{"compound": "O vacancy near the interface of HfO2/SiO2 on Si(001) (model 2)", "system": "depth 4.6 Å into a-HfO2 from the second SiO2–HfO2 interface (interface 3), bonded to 3 Hf", "method": "r2SCAN", "remark": "one site in one model; shallow levels aren't counted; a lower structure may be missing", "stable charge across the gap of Si [e]": 2}
{"compound": "interstitial O atom near the interface of a Si4O5N2 layer on Si(001)", "system": "0.6 Å into the Si from interface 1, bonded to 2 Si at charge 0", "method": "HISS", "remark": "one site in one model; shallow levels aren't counted", "stable charge across the gap of Si [e]": 0.00}
{"compound": "near-interface B_Si in the SiO2/Si(001) system", "system": "7.8 Å on the silicon side of interface no. 1", "method": "TASK", "remark": "one site in one model; shallow levels aren't counted", "stable charge across the gap of Si [e]": -1}
{"compound": "an O vacancy with added F near the interface of Hf0.5Zr0.5O2/SiO2 on Si(001)", "system": "0.1 Å into the amorphous SiO2 from interface 2, the first interface of SiO2 with Hf0.5Zr0.5O2", "method": "HSE06", "remark": "one site in one model; shallow levels aren't counted", "stable charge across the gap of Si [e]": 1}